Calculated properties

DFT (PBE) run on antimony trioxide (Sb₂O₃) [I4̄3m, cubic] finished: mass density = 3.05 g/cm3, E_compound − E_competing phases = 74 meV per atom, cohesive energy = 4.16 eV/atom; vs lab value: Sb2O3 (phase not stated): cohesive energy = 4.14 eV per atom (heats of formation); Sb2O3 (valentinite, Pccn): density = 5.8292 g/cm³ (298 K, X-ray diffraction)